Calculated properties

Crystal, Symmetry, Method, Remark, Result
Ti10Si5Te2, No. 68, r²SCAN, -, site magnetic moment (max.) 0.28 Bohr magnetons; volume magnetization μ_0M 0.00 T; abs((N_↑ − N_↓)/(N_↑ + N_↓)) at E_F 0.00 %; energy of the lowest non-ferromagnetic order relative to the ferromagnetic state -4 meV per magnetic atom
MnRhPdGa, I-4m2, r²SCAN, -, site magnetic moment (max.) 3.97 Bohr magnetons; volume magnetization μ_0M 0.00 T; abs((N_↑ − N_↓)/(N_↑ + N_↓)) at E_F 0.00 %; energy of the lowest non-ferromagnetic order relative to the ferromagnetic state -65 meV per magnetic atom
BaSrTcO5, No. 62, r²SCAN, the magnetic order is undecided, site magnetic moment (max.) 0.44 Bohr magnetons; volume magnetization μ_0M 0.00 T; energy of the lowest non-ferromagnetic order relative to the ferromagnetic state -2 meV per magnetic atom
NiGeO3, No. 148, r²SCAN, -, site magnetic moment (max.) 1.65 Bohr magnetons; volume magnetization μ_0M 0.00 T; energy of the lowest non-ferromagnetic order relative to the ferromagnetic state -4 meV per magnetic atom
Nb3Co2Si, Fd-3m, r²SCAN, -, site magnetic moment (max.) 1.22 Bohr magnetons; volume magnetization μ_0M 0.32 T; abs((N_↑ − N_↓)/(N_↑ + N_↓)) at E_F 23 %; energy of the lowest non-ferromagnetic order relative to the ferromagnetic state 10.2 meV per magnetic atom
Y2Be2FeSi2O10, No. 14, HSE06, the magnetic order is undecided, site magnetic moment (max.) 3.40 Bohr magnetons; volume magnetization μ_0M 0.26 T; energy of the lowest non-ferromagnetic order relative to the ferromagnetic state 0.0 meV per magnetic atom
Ba2MnPd2, P-3m1, r2SCAN+rVV10, -, site magnetic moment (max.) 4.13 Bohr magnetons; volume magnetization μ_0M 0.00 T; abs((N_↑ − N_↓)/(N_↑ + N_↓)) at E_F 0.00 %; energy of the lowest non-ferromagnetic order relative to the ferromagnetic state -82 meV per magnetic atom
Li4FeCoN2, No. 164, r²SCAN, -, site magnetic moment (max.) 2.35 Bohr magnetons; volume magnetization μ_0M 0.00 T; abs((N_↑ − N_↓)/(N_↑ + N_↓)) at E_F 0.00 %
Ca13Pb2Ti15Tc2O48, No. 1, r²SCAN, the magnetic order is undecided, site magnetic moment (max.) 3.33 Bohr magnetons; volume magnetization μ_0M 0.03 T; energy of the lowest non-ferromagnetic order relative to the ferromagnetic state -3 meV per magnetic atom
Nd2Zn2I, No. 194, r2SCAN+rVV10, 4f moments left out; the magnetic order is undecided, site magnetic moment (max.) 0.15 Bohr magnetons; volume magnetization μ_0M 0.07 T; abs((N_↑ − N_↓)/(N_↑ + N_↓)) at E_F 26 %; energy of the lowest non-ferromagnetic order relative to the ferromagnetic state 2 meV per magnetic atom
Zr2FeAl3, No. 166, r²SCAN, -, site magnetic moment (max.) 2.60 Bohr magnetons; volume magnetization μ_0M 0.19 T; abs((N_↑ − N_↓)/(N_↑ + N_↓)) at E_F 23 %; energy of the lowest non-ferromagnetic order relative to the ferromagnetic state 25 meV per magnetic atom
Fe3CoRh4, Im-3m, r²SCAN, -, site magnetic moment (max.) 3.43 Bohr magnetons; volume magnetization μ_0M 1.79 T; abs((N_↑ − N_↓)/(N_↑ + N_↓)) at E_F 73 %; energy of the lowest non-ferromagnetic order relative to the ferromagnetic state 126 meV per magnetic atom